Ti(CH3NCH2)(N(CH3)2)3 adsorbed on Si/Ti-terminated C54-TiSi2(131) (axes a < b < c) / rev-vdW-DF2 / shortest adsorbate-to-substrate Ti–Si bond distance: 2.72 angstrom / shortest Ti(adsorbate)–Ti(surface) bond length: 3.14 angstrom / shortest adsorbate-to-substrate C–Si bond distance: 2.00 angstrom / shortest adsorbate-to-substrate C–Ti bond distance: 2.52 angstrom / shortest adsorbate-to-substrate H–Ti bond distance: 2.04 angstrom / shortest adsorbate-to-substrate N–Si bond distance: 1.89 angstrom